r²SCAN on HSE06 geometries predicts that a Mn substitutional on Ga in wurtzite GaN in P6_3mc, no. 186 (charge 0, spin 2, about C3v symmetry, nucleus: N with 4 Ga at 1.94 to 1.95 Å, 4.92 Å from the atom with the most spin, mean of 6 alike) (remark: in a test radical the isotropic part was over 25% off the all-electron value) has an isotropic ¹⁴N hfcc of 0.78 MHz and a ¹⁴N anisotropic hyperfine constant b (A∥ = a + 2b) of 0.12 MHz.
hybrid DFT (HSE06) gives N at an interstitial site in beta-Ga2O3 (charge +1, spin 1, about Cs symmetry, nucleus: N with 1 O at 1.22 Å and 2 Ga at 2.04 to 2.05 Å, part of the defect and with the most spin) an isotropic ¹⁴N hfcc of 16.3 MHz, a ¹⁴N anisotropic hyperfine constant b (A∥ = a + 2b) of -15.6 MHz, a CQ(¹⁴N) of 1.70 MHz, an electric field gradient asymmetry parameter of 0.65, a Voronoi spin population of the atom of 1.072 electrons and a PAW-sphere s spin population of the atom of 0.024 electrons.
hybrid DFT (HSE06) gives Al on Si's site next to a vacancy of O in Si2N2O in Cmc21 (charge 0, spin 1/2, about C1 symmetry, nucleus: N with 2 Si at 1.69 to 1.70 Å and 1 Al at 1.80 Å, 3.88 Å from the atom with the most spin) (remark: this charge is never the stable one) an isotropic ¹⁴N hfcc of 9.08 MHz, a ¹⁴N anisotropic hyperfine constant b (A∥ = a + 2b) of 1.43 MHz, a CQ(¹⁴N) of -1.78 MHz, an electric field gradient asymmetry parameter of 0.54, a Voronoi spin population of the atom of 0.028 electrons and a PAW-sphere s spin population of the atom of 0.003 electrons.
r²SCAN on HSE06 geometries gives a vacancy of N next to a vacancy of Si in beta-Si3N4 in P63/m (charge 0, spin 1/2, on the N site with 3 Si at a mean 1.73 Å, about Cs symmetry, nucleus: N with 3 Si at 1.70 to 1.75 Å, 2.7 Å from the atom with the most spin, mean of 2 alike) (remark: in a test radical the isotropic part was over 25% off the all-electron value) an isotropic ¹⁴N hfcc of 7.00 MHz and a ¹⁴N anisotropic hyperfine constant b (A∥ = a + 2b) of 2.73 MHz.
PBEsol on HSE06 geometries gives As on N's site in wurtzite AlN in P63mc (charge +2, spin 1, about Cs symmetry, nucleus: N with 4 Al at 1.85 to 1.90 Å, 3.02 Å from the atom with the most spin) an isotropic ¹⁴N hfcc of 2.71 MHz, a ¹⁴N anisotropic hyperfine constant b (A∥ = a + 2b) of 2.00 MHz, a CQ(¹⁴N) of 0.26 MHz and a Voronoi spin population of the atom of 0.077 electrons.
r²SCAN on HSE06 geometries predicts that a boron–nitrogen divacancy in zinc-blende BN (charge -1, spin 1/2, about Cs symmetry, nucleus: N with 3 B at 1.47 to 1.49 Å, 2.74 Å from the atom with the most spin, mean of 2 alike) (remark: in a test radical the isotropic part was over 25% off the all-electron value) has an isotropic ¹⁴N hfcc of 14.6 MHz and a ¹⁴N anisotropic hyperfine constant b (A∥ = a + 2b) of 6.21 MHz.
hybrid DFT (HSE06) predicts that a Cu substitutional on Zn neighboring a N substitutional on O in wurtzite ZnO in P6_3mc, no. 186 (charge +2, spin 1, about Cs symmetry, nucleus: N with 1 O at 1.36 Å, 1 Cu at 1.87 Å and 1 Zn at 2.13 Å, part of the defect and with the most spin) has an isotropic ¹⁴N hfcc of 32.9 MHz, a ¹⁴N anisotropic hyperfine constant b (A∥ = a + 2b) of 16.2 MHz, a CQ(¹⁴N) of 4.04 MHz, an electric field gradient asymmetry parameter of 0.87, a Voronoi spin population of the atom of 0.997 electrons and a PAW-sphere s spin population of the atom of 0.035 electrons.
PBEsol on HSE06 geometries predicts that a F substitutional on C neighboring a N substitutional on C in 4H-SiC (4H polytype, charge +1, spin 1/2, on the hexagonal site of C and the quasi-cubic site of C, about C1 symmetry, nucleus: N with 4 Si at 1.83 to 1.94 Å, part of the defect, 3.95 Å from the atom with the most spin) (remark: this charge is never the stable one) has an isotropic ¹⁴N hfcc of -0.02 MHz, a ¹⁴N anisotropic hyperfine constant b (A∥ = a + 2b) of 0.11 MHz, a CQ(¹⁴N) of -1.04 MHz and a Voronoi spin population of the atom of 0.003 electrons.
r²SCAN on HSE06 geometries gives Al on Hf's site next to N on O's site in monoclinic HfO2 in P21/c (charge +1, spin 1/2, on the O site with 3 Hf at a mean 2.08 Å, about C1 symmetry, nucleus: N with 1 O at 1.37 Å, 1 Al at 1.88 Å and 1 Hf at 2.14 Å, part of the defect and with the most spin) (remark: this charge is never the stable one; in a test radical the isotropic part was over 25% off the all-electron value) an isotropic ¹⁴N hfcc of 57.7 MHz and a ¹⁴N anisotropic hyperfine constant b (A∥ = a + 2b) of 41.4 MHz.